crystal; space group; functional; K0 [GPa]
Mn₉Cu₃CN₂; No. 164; PET-OMat-S (machine-learned potential); 62